| formula | symmetry | functional | CIE L* | a* | yellowness (b*) | CIELAB chroma C* |
|---|---|---|---|---|---|---|
| AuMgPtZr | F-43m, #216 | r2SCAN meta-GGA | 72 | 3 | 5 | 6 |
| ordered Mg0.5Zn0.5Ni | P4/mmm, #123 | r2SCAN meta-GGA | 80 | 0.00 | 17 | 17 |
| CrFe2Ni | I-4m2, #119 | r2SCAN meta-GGA | 81 | 2 | -2 | 2 |
| Ba3Ge4In2Zn2 | P-3m1, #164 | r2SCAN meta-GGA | 73 | 1 | -1 | 2 |
| AlAuCuSc | F-43m, #216 | r2SCAN meta-GGA | 76 | 3 | 10 | 11 |
| PdPtSb2 | P-3m1, #164 | r2SCAN meta-GGA | 85 | -2 | 10 | 11 |
| Al4NiSc | Cmcm, #63 | r2SCAN meta-GGA | 81 | -1 | 0.00 | 1 |
| ZrCu6Ga6 | Immm | r2SCAN meta-GGA | 79 | 2 | -2 | 3 |
| AgCFeY2 | P4/mmm, #123 | r2SCAN meta-GGA | 73 | -2 | 1 | 3 |
| SrIrPdGaSn | P4/nmm | r2SCAN meta-GGA | 79 | 0.00 | 4 | 4 |
| CaPt3Sn2 | P6/mmm, #191 | r2SCAN meta-GGA | 78 | 5 | 6 | 8 |
| CrMo2Nb | F-43m, #216 | r2SCAN meta-GGA | 82 | 2 | 1 | 2 |
| Au4InP10 | R3m, #160 | r2SCAN meta-GGA | 70 | 0.00 | -3 | 3 |
| La3Ni2Sn4 | C2/m, #12 | r2SCAN meta-GGA | 75 | 0.00 | 3 | 3 |
| AuIn4Pt2 | R-3m, #166 | r2SCAN meta-GGA | 80 | 0.00 | 4 | 4 |
| P2YZr | P4/mmm, #123 | r2SCAN meta-GGA | 64 | 0.00 | -4 | 4 |
| AlPtScSi | Cmc2_1, #36 | r2SCAN meta-GGA | 77 | 0.00 | 1 | 1 |
| TiF (titanium(I) fluoride) | P3m1, #156 | r2SCAN+U+rVV10 | 63 | 12 | -2 | 12 |
| La3Cu2In3 | P-62m | r2SCAN meta-GGA | 80 | 0.00 | 6 | 6 |
| BBaRh4 | P6/mmm, #191 | r2SCAN meta-GGA | 82 | 1 | 2 | 3 |
| Cu5InY12 | Immm, #71 | r2SCAN meta-GGA | 78 | 3 | 3 | 5 |
| As3La6P2Sb | C2/m, #12 | r2SCAN+rVV10 | 63 | 3 | -2 | 3 |
| Ba2IrZnN | P4/mmm | r2SCAN+rVV10 | 75 | -1 | 2 | 2 |
| Nb3PTe3 | P6_3/m, #176 | r2SCAN meta-GGA | 70 | -1 | 8 | 8 |